Computed values

When the (001) surface of calcium dioxide (CaO₂) [Immm, No. 71] (11.4 Å film) is calculated with HSE, the computed lowest direct band-gap energy E_dir is 4.083 eV.
When the (001) surface of strontium calcium telluride (SrCa₂Te₃) [Immm, No. 71] (20.4 Å film) is calculated with vdW-DF3-opt2, the computed lowest direct band-gap energy E_dir is 1.230 eV.
When a (11-20)-oriented Mg₂Cd₃Se₃Te₂ surface [R3m, No. 160] (4.4 Å film) is calculated with r²SCAN, the computed lowest direct band-gap energy E_dir is 2.720 eV.
When the (100) surface of zinc tantalum nitride (Zn₂TaN₃) [Cmc2₁, No. 36] (4.9 Å film) is calculated with HISS, the computed lowest direct band-gap energy E_dir is 4.172 eV.